{"compound": "aqueous F⁻ attack on cluster-modeled low-k organosilicate (Si(CH₃)₂(OH)-OSi(OH)₃) with Si-O bond rupture", "system": "3 additional explicit H₂O, etchant at 1 mol L⁻¹, associative reaction path", "method": "r²SCAN-D4/SMD//B3LYP-D4", "remark": "this method missed its lab check", "overall free-energy barrier ΔG‡ (25 °C, largest climb from the reactants or any earlier minimum) [kJ/mol]": 73.0, "per-bond log10 TST rate (rate in s⁻¹) for 1 M etchant at T = 25 °C": 0.0}
{"compound": "slab of Ge(111) whose top-layer atoms are each capped with one H", "system": "etch step (*Ge)GeH2F + H2O(g) → *GeH + GeH2F(OH)(g) (H2O breaking the last Ge-Ge back bond), cell area 1.25 nm²", "method": "r²SCAN+rVV10", "remark": "its k-points omit Γ, so the gap may be too wide", "position of the slab's highest filled level prior to reaction, with the vacuum level set to zero [eV]": -4.82, "slab LUMO energy vs. vacuum before the reaction step [eV]": -3.34, "vacuum-aligned highest occupied level of the product slab, free of gaseous products [eV]": -4.69}
{"compound": "additional N atom in a-Ti₃₇Al₂₇C₃₆", "system": "without quantum tunnelling, averaged across cells", "method": "RPBE + harmonic transition-state theory on rescaled r²SCAN geometries and vibrations", "remark": "not checked against measurements; the glass itself settled at a site, which makes this unsure; a cell of the glass isn't fully settled; the settled glass's own saddles weren't calculated, which makes the barrier unsure; a most stable site has a host atom moved to another place, and a lower one may have been missed; for H in metallic glasses such barriers are mostly above the measured ones; a learned potential made the glass; may be off by several orders of magnitude", "log10 diffusivity (m²/s, 25 °C)": -34.3, "log10 diffusivity (m²/s, 100 °C)": -28.7, "log10 diffusivity (m²/s, 400 °C)": -18.8}
{"compound": "monoclinic Ga₂O₃", "system": "(Li_Ga + N_O) complex, charge 0, spin 1/2, on the O site with 3 Ga at a mean 1.91 Å and the Ga site with 6 O at a mean 2.00 Å, about C1 symmetry, nucleus: N with 1 O at 1.36 Å and 2 Ga at 1.94 to 2.11 Å, part of the defect and with the most spin", "method": "r²SCAN on HSE06 geometries", "¹⁴N nuclear quadrupole coupling constant [MHz]": -5.17, "spin density integrated over the atom's Voronoi cell [electrons]": 0.713}